DFT results

r²SCAN+D4 run on K₃RbCl₄ in Cmmm (remark: without LO-TO splitting) finished: highest phonon wavenumber at q = 0 (without LO–TO splitting) = 157 1/cm
HSEsol run on Ta₂VCo₂Ru in C2/m (remark: without LO-TO splitting) finished: highest phonon wavenumber at q = 0 (without LO–TO splitting) = 350 1/cm
r2SCAN meta-GGA run on In₂Ga₂AlSb₅ in R3m (remark: without LO-TO splitting) finished: highest phonon wavenumber at q = 0 (without LO–TO splitting) = 316 1/cm
DFT (PBEsol) run on BaMg3La2 in P4/mmm, -3% uniaxial strain along [110] (remark: without LO-TO splitting) finished: highest phonon wavenumber at q = 0 (without LO–TO splitting) = 213 1/cm
HSE06 hybrid DFT run on SrTa₂Si₂C in P4/mmm (remark: without LO-TO splitting) finished: highest phonon wavenumber at q = 0 (without LO–TO splitting) = 666 1/cm
GFN1-xTB (tight binding) run on GaAlP₂ in R3̄m (remark: without LO-TO splitting) finished: highest phonon wavenumber at q = 0 (without LO–TO splitting) = 433 1/cm
r2SCAN meta-GGA run on MgCd2Zn3Te6 in P3m1 (remark: without LO-TO splitting) finished: highest phonon wavenumber at q = 0 (without LO–TO splitting) = 279 1/cm
SevenNet-0 (machine-learned potential) run on HfMn₂O₆ in P3̄1m (remark: not the ground state; without LO-TO splitting) finished: highest phonon wavenumber at q = 0 (without LO–TO splitting) = 678 1/cm
r²SCAN+D3(BJ) run on AlBiSe in P2₁/m (remark: without LO-TO splitting) finished: highest phonon wavenumber at q = 0 (without LO–TO splitting) = 393 1/cm
rVV10 run on PdTeSe in P2₁/c, uniaxially strained by -0.8% along [010] (remark: without LO-TO splitting) finished: highest phonon wavenumber at q = 0 (without LO–TO splitting) = 190 1/cm
EAM (force field) run on Ta₄AlW₅ in P4/mmm, -0.5% (001) biaxial strain (remark: without LO-TO splitting) finished: highest phonon wavenumber at q = 0 (without LO–TO splitting) = 271 1/cm
DFT (PBEsol) run on TiNb₂Si₂ in P4/mbm (remark: without LO-TO splitting) finished: highest phonon wavenumber at q = 0 (without LO–TO splitting) = 486 1/cm
MACE-MPA-0 (machine-learned potential) run on Ca₃Sn₂O₇ in Cmmm (remark: without LO-TO splitting) finished: highest phonon wavenumber at q = 0 (without LO–TO splitting) = 822 1/cm
HSE06 hybrid DFT run on CaCu₂Sn₂ in C2/m (remark: without LO-TO splitting) finished: highest phonon wavenumber at q = 0 (without LO–TO splitting) = 213 1/cm
DFT (PBEsol) run on Ca₃Sc₂O₆ in I4/mmm, lattice fixed to that of Ca₃Al₂O₆ (remark: without LO-TO splitting) finished: highest phonon wavenumber at q = 0 (without LO–TO splitting) = 824 1/cm
MACE-MPA-0 (machine-learned potential) run on TaZrCGe in P-6m2 (remark: without LO-TO splitting) finished: highest phonon wavenumber at q = 0 (without LO–TO splitting) = 507 1/cm